Calculated properties

HISS gives H interstitial near the interface of SiO₂ and Si₀.₅Ge₀.₅(001) strained to Si (4.0 Å deep in Si₀.₅Ge₀.₅ from interface 2, bonded to 2 Si in the +1 charge state and to 1 Si in the -1 state) (remark: one site in one model; a metastable level in HSE06; the same calculation in HSE06 missed its lab check) a transition level above valence band of Si0.5Ge0.5 (0/-1) of 0.40 eV.